First-principles data

| formula | symmetry | system | theory | remark | top zone-centre optical mode [cm⁻¹] |
|---|---|---|---|---|---|
| tetragonal NbFr2OF5 | I4mm | -1.5% uniaxial strain along [100] | DFT (PBEsol) | without LO-TO splitting | 869 |
| tetragonal intermetallic TiMo4Al3 | I4/mmm | - | EAM (force field) | without LO-TO splitting | 283 |
| cubic intermetallic RhIn2 | Fm-3m | on the lattice of AuIn2 | BEEF-vdW | without LO-TO splitting | 94 |
| tetragonal K2SeI4 | I4/mmm | +1.12% shear strain between [001] and [110] | r2SCAN meta-GGA | without LO-TO splitting | 142 |
| rhombohedral TiSnPtS6 (titanium tin platinum sulfide) | R3 | +2.4% biaxial strain in the (0001) plane, other dimensions held | r2SCAN+D3(BJ) | doubtful: the cells may differ in a second way, such as a distortion that only some of them made, so their differences needn't come from the stated change; without LO-TO splitting | 323 |
| rhombohedral GaInS2 (gallium indium sulfide) | R3m | - | PET-OMat-S (machine-learned potential) | without LO-TO splitting | 296 |
| rhombohedral HfTeH2 | R3m | - | DFT-LDA | without LO-TO splitting | 1319 |
| rhombohedral FrKCl2 (francium potassium chloride) | R-3m | - | r2SCAN+D3(BJ) | without LO-TO splitting | 150 |